At the r2SCAN meta-GGA level, Be2PN3 (space group Cmc21) shows a density-of-states mass of conduction electrons of 0.59 m_0, a 300 K effective density of conduction-band states NC of 1.1e+19 cm⁻³, a ΔE to next CB of 0.30 eV, a hole eff. mass of 1.0 m_0, an effective hole mass for density of states calculations of 1.6 m_0 and a VB effective density of states at 300 K of 5.1e+19 cm⁻³.